formula  symmetry  system  method  theoretical bandgap energy [eV]
V$_{2}$TiZr$_{2}$N$_{5}$  R3m  +1.5% uniaxial strain along [0001]  PBEsol  0.00
Ti2Ta2Ru2Co3Ni3  R3m  -  HSE12s  0.00
PtCoNi2Si8  R-3m  at 6 GPa  HSE06  0.00
Cd$_{2}$Hg$_{5}$S$_{7}$  R3m  -  HSE06  0.76
TaTiMoPd  P4mm  +3% shear strain between [100] and [001]  HSE06  0.00
FeC$_{4}$O$_{4}$  Ibam  +1% uniaxial strain along [100]  r2SCAN0  4.20
ordered WFe$_{3}$Si$_{0.5}$Ge$_{1.5}$  I4mm  -1.2% biaxial strain in the (001) plane  r2SCAN  0.00
Al$_{5}$N$_{4}$As  R-3m  -  HSE06  0.00